Crystal  Space group  Case  Theory  Specific surface energy [J/m2]
Li₂Mg₆Al(010)  Fmmm  -  r²SCAN  0.68
Gd₂₄Ga₇SbO₄₈(111̄)  Cm  -  r²SCAN  1.17
PbSn7  P-43m  (110) surface  r²SCAN  0.66
Cd₂BeTe₃(110)  Cmc2₁  -  r²SCAN+rVV10  0.38